C on B's site next to interstitial H in BN (space group F-43m) (charge -1, spin 1/2, about Cs symmetry, nucleus: B with 4 N at 1.48 to 1.58 Å, 2.8 Å from the atom with the most spin, mean of 2 alike) was studied in DD-PBE0 on HSE06 geometries (remark: this charge is never the stable one), where its isotropic component of the boron-11 hyperfine interaction equals -8.59 MHz, its b(¹¹B) (A∥ = a + 2b) equals 1.45 MHz, its ¹¹B quadrupolar coupling constant C<sub>Q</sub> equals -0.90 MHz and its atomic spin population (Voronoi partitioning) equals 0.008 electrons.

Within PBEsol on HSE06 geometries, gallium-site boron next to a vacancy on the arsenic sublattice (B<sub>Ga</sub>–V<sub>As</sub>) in zinc-blende GaAs (space group No. 216) (charge 0, spin 1/2, about Cs symmetry, nucleus: B with 3 As at 2.06 to 2.07 Å, part of the defect and with the most spin) (remark: this charge is never the stable one) is found to have an isotropic component of the boron-11 hyperfine interaction of 81.6 MHz, a b(¹¹B) (A∥ = a + 2b) of 24.3 MHz, a ¹¹B quadrupolar coupling constant C<sub>Q</sub> of 0.62 MHz and an atomic spin population (Voronoi partitioning) of 0.478 electrons.

Within PBEsol on HSE06 geometries, a substitutional boron atom next to a substitutional sulfur atom (B<sub>C</sub>–S<sub>C</sub>) in C (space group No. 227) (charge 0, spin 1/2, about Cs symmetry, nucleus: B with 3 C at 1.55 to 1.56 Å and 1 S at 1.72 Å, part of the defect, 1.72 Å from the atom with the most spin) is found to have an isotropic component of the boron-11 hyperfine interaction of -3.95 MHz, a b(¹¹B) (A∥ = a + 2b) of 0.84 MHz, a ¹¹B quadrupolar coupling constant C<sub>Q</sub> of 1.91 MHz and an atomic spin population (Voronoi partitioning) of 0.009 electrons.

B on Si's site next to O on N's site in Si2N2O (space group Cmc21) (charge +1, spin 1/2, about C1 symmetry, nucleus: B with 1 O at 1.35 Å and 2 N at 1.44 to 1.55 Å, part of the defect, 1.55 Å from the atom with the most spin) was studied in PBEsol on HSE06 geometries, where its isotropic component of the boron-11 hyperfine interaction equals -11.6 MHz, its b(¹¹B) (A∥ = a + 2b) equals 1.62 MHz, its ¹¹B quadrupolar coupling constant C<sub>Q</sub> equals 3.30 MHz and its atomic spin population (Voronoi partitioning) equals -0.004 electrons.

Within r²SCAN on HSE06 geometries, B on Mg's site next to F on O's site in MgO (space group Fm-3m) (charge +1, spin 1/2, about Cs symmetry, nucleus: B with 3 O at 1.51 to 1.53 Å and 3 Mg at 2.53 to 2.54 Å, part of the defect and with the most spin) (remark: in a test radical the isotropic part was over 25% off the all-electron value) is found to have an isotropic component of the boron-11 hyperfine interaction of 637 MHz and a b(¹¹B) (A∥ = a + 2b) of 37.4 MHz.

Silicon-site boron next to a vacancy on the oxygen sublattice (B<sub>Si</sub>–V<sub>O</sub>) in zircon-type HfSiO<sub>4</sub> (charge +2, spin 1/2, about Cs symmetry, nucleus: B with 3 O at 1.34 to 1.41 Å, part of the defect, 1.41 Å from the atom with the most spin) was studied in r²SCAN on HSE06 geometries (remark: in a test radical the isotropic part was over 25% off the all-electron value), where its isotropic component of the boron-11 hyperfine interaction equals -26.1 MHz and its b(¹¹B) (A∥ = a + 2b) equals 3.65 MHz.

Carbon-site boron next to silicon-site boron (B<sub>C</sub>–B<sub>Si</sub>) in 3C-SiC (3C polytype, charge +1, spin 1/2, about Cs symmetry, nucleus: B with 3 Si at 1.93 to 1.99 Å, part of the defect and with the most spin) was studied in PBEsol on HSE06 geometries (remark: probably depends on the cell's size), where its isotropic component of the boron-11 hyperfine interaction equals 5.95 MHz, its b(¹¹B) (A∥ = a + 2b) equals 13.8 MHz, its ¹¹B quadrupolar coupling constant C<sub>Q</sub> equals 4.77 MHz and its atomic spin population (Voronoi partitioning) equals 0.187 electrons.